When CsCuPaTe3 (space group Cmcm, #63) is calculated with r2SCAN+rVV10, the volume is 35.2 A^3/atom.
We ran r2SCAN+rVV10 on Sr3TeSe2 (space group Immm, #71) and found that its volume is 32.6 A^3/atom.
We ran r2SCAN+rVV10 on SrGeTe3 (space group P2_1/c, #14) and found that its volume is 36.0 A^3/atom.
When Y3Ga5ZrO14 (space group P321, #150) is calculated with r2SCAN meta-GGA, the volume is 12.3 A^3/atom.
We ran r2SCAN meta-GGA on La3SmN4 (space group P2/c, #13) and found that its volume is 18.0 A^3/atom.
We ran r2SCAN meta-GGA on Na3In3SnS8 (space group R-3m, #166) and found that its volume is 22.3 A^3/atom.
We ran r2SCAN+rVV10 on PaI2Br2 (space group Pbam, #55) and found that its volume is 39.7 A^3/atom.
When Ag3Zn2Ga3 (space group P-1, #2) is calculated with r2SCAN meta-GGA, the volume is 16.7 A^3/atom.